Simulation summary

compound	space group	system	theory	remark	ω<sub>max</sub>(Γ) [cm^-1]
C<sub>3</sub>H<sub>6</sub>N<sub>8</sub>O	P2<sub>1</sub>/c	pressure: 2 GPa	rVV10	without LO-TO splitting	3309